DFT results

Task: estimate the r2SCAN+rVV10 result for non-defect Zn-O bond near the interface of a-InGaZnO4 covered by a-HfO2 (0.4 Å into the amorphous HfO2 from interface 1, total charge 0, reaction: Zn-O + H2 → Zn-H + H-O) (remark: one path at one site in one model; not checked against measurements).
Answer: transition-state energy relative to the isolated neutral site and gas-phase H2 2.09 eV

Task: estimate the HSE06 result for substitutional C on the Al site adjacent to an O self-interstitial in α-Al2O3 (charge 0, spin 1/2, about C1 symmetry, nucleus: Al with 6 O at 1.80 to 2.02 Å, 1.86 Å from the atom with the most spin) (remark: this charge is never the stable one).
Answer: local spin population from Voronoi analysis -0.004 electrons, atomic s spin population ρ_s (PAW sphere) -0.001 electrons, l = 1 component of the spin population in the atom's PAW sphere -0.003 electrons and d-orbital spin population in the atom's PAW sphere -0.001 electrons

Task: estimate the LDA result for dual cation-doped m-ZrO2 (P21/c) with Al on 3.12% and Sc on 3.12% of cation sites and charge-compensating vacancies on 1.56% of O sites (stress-free, one quasi-random Zr30AlScO63 cell) (remark: not checked against measurements).
Answer: E − E_Pca2_1 -37.5 meV per formula unit

Q: What does r2SCAN on r2SCAN+rVV10 geometries give for the reaction Hf-O + H2O → Hf-OH + H-O of one molecule with one Hf-O bond in vitreous Hf2Si2O5N2 (at one 1.89 Å bond picked as typical, with the attacked Hf bonded to 3 O and 2 N, and the leaving O to 1 Si and 1 Hf at an angle of 157° to the bond) (remark: barely checked against measurements; a learned potential made the glass; probably about 0.2 eV too low, to judge by coupled cluster on molecules; the search is unsure in glasses with a metal; the attacked bond doesn't fully break)?
A: The saddle-point energy (isolated molecule + pristine glass taken as zero) is 1.21 eV and the E_a (from the molecule's lowest state next to the bond) is 1.49 eV.

Task: estimate the r2SCAN+rVV10 result for a shorted capacitor of wurtzite GaN (0001) between O-ended IrO2(101) electrodes (8 cation planes thick, rutile IrO2 strained to fit the film, single domain, planes counted from the interface that the polarization points away from) (remark: not checked against measurements; the electrode is strained by up to 5.6%; an interface reacted).
Answer: out-of-plane polar cation–anion displacement δ_z in cation plane 1 0.61 Å, out-of-plane polar cation–anion displacement δ_z in cation plane 2 0.64 Å, out-of-plane polar cation–anion displacement δ_z in cation plane 3 0.64 Å, out-of-plane polar cation–anion displacement δ_z in cation plane 4 0.64 Å, out-of-plane polar cation–anion displacement δ_z in cation plane 5 0.64 Å and out-of-plane polar cation–anion displacement δ_z in cation plane 6 0.64 Å

Task: estimate the TASK result for H interstitial near the interfaces of HfO2 on SiO2 on Si(001) (0.2 Å into the amorphous SiO2 from interface 1, the upper (001) face of Si against SiO2, bonded to 2 Si at charge +1, bonded to 1 Si at charge -1) (remark: one site in one model; shallow levels aren't counted; its depth differs with its charge).
Answer: stable charge state q for E_F = E_V (Si) 1 e and q at E_F = E_CBM of Si -1 e

Task: estimate the transition-state theory on PBEsol with r2SCAN+rVV10's prefactor result for a single Co adatom on bare α-quartz SiO2(0001), closed by siloxane bridges (remark: the same calculation in r2SCAN+rVV10 missed its lab check on barriers; only a scale, as the barrier is under 3 kT).
Answer: single-path hopping rate in the most favourable direction at 100 °C 1.7e+11 s⁻¹, single-path hopping rate in the most favourable direction at 250 °C 3.9e+11 s⁻¹ and single-path hopping rate in the most favourable direction at 400 °C 6.2e+11 s⁻¹

Q: What does HSE06 give for an O vacancy in a stack of orthorhombic Hf0.5Zr0.5O2 between W(001) electrodes (6.8 Å from the electrode's outer plane at interface 1, in the orthorhombic Hf0.5Zr0.5O2, at a site bonded to 2 Hf + 1 Zr, 7.5×10¹³ per cm²) (remark: one site in one model; another charge is nearly as low)?
A: The defect charge q for the Fermi level at that of the electrode is 0.00 e, the Bader charge transfer from defect to electrode, in electrons gained by the electrode is -0.01 and the shortest Hf-Zr distance across the vacancy is 3.52 Å.

Task: estimate the r2SCAN+rVV10//rev-vdW-DF2 result for the decomposition of adsorbed SiBrI to adsorbed SiBr and adsorbed I on silicon-terminated HfSi(210) (indexed with b < c < a) (remark: not checked against measurements).
Answer: ΔE_r (each adsorbed species calculated separately) -0.14 eV

Q: What does CCSD(T)//ωB97X-D3(BJ) give for the dissociative attachment process e + FeI2 → I + FeI⁻ in the gas phase (remark: not checked against measurements)?
A: The thermodynamic threshold (T = 0 K) is 1.57 eV.

Q: What does RPBE//rev-vdW-DF2 give for the dissociation step *CH3C(CH2)NC → *CH3C(CH2)N + *C on the (111) facet of NiSi terminated by both Ni and Si (remark: the surface itself rearranges; the barrier may be far too high, as the path may not begin at the reactant's lowest pose)?
A: The transition-state energy relative to the adsorbed reactant is 1.17 eV.

Task: estimate the TASK on r2SCAN geometries result for 4H-SiC (P63mc) doped with 3.8×10²⁰ cm⁻³ Ge (0.781% of the Si sublattice) (periodic array of neutral dopants, site beside 4 C (hexagonal), at the undoped r2SCAN lattice, site symmetry 3m, no spin-orbit coupling) (remark: not checked against measurements; another form is close in energy, and other methods may prefer it).
Answer: number of itinerant carriers in the host bands per dopant 0.00

Q: What does r2SCAN ΔSCF give for H at an interstitial site adjacent to an O self-interstitial in cubic Y2O3 in Ia-3 (charge -1, atom: O with 4 Y at 2.18 to 2.31 Å and 1 O at 2.65 Å, 2.7 Å from the defect) (remark: such values missed their lab check)?
A: The O 1s core-level binding energy shift from the defect-free crystal is -0.47 eV, the initial-state contribution to the O 1s core-level shift relative to the perfect crystal is -0.53 eV and the screening contribution to the O 1s binding-energy shift with respect to the pristine crystal is 0.06 eV.

Q: What does harmonic transition-state theory on RPBE//rev-vdW-DF2 give for CH2OH* dissociation into CH2* and OH* on Mo(110)?
A: The decadic logarithm of the forward rate coefficient in s⁻¹ at 200 °C is 10.0, the decadic logarithm of the forward rate coefficient in s⁻¹ at 300 °C is 10.5, the decadic logarithm of the forward rate coefficient in s⁻¹ at 400 °C is 10.9 and the lg(k_rev/s⁻¹) at 300 °C, site-normalised, unit coverages is -4.1.

Task: estimate the HISS result for Co at an interstitial site in m-HfO2 (net spin 2 μB at charge +1 and 1 μB at charge 0, in a metastable form at charge +1) (remark: the host also self-traps holes; such values missed their lab check).
Answer: vertical emission energy for radiative hole capture at charge state 0 3.94 eV

Q: What does HSE06 on r2SCAN geometries give for an extra Ru atom in FSG dielectric (SiOF) (7% F) (charge -1, Fermi level at mid-gap, mean over cells' lowest sites) (remark: not checked against measurements; the glass is a bond-switching model)?
A: The solution energy (atomic Ru reference) is 1.23 eV.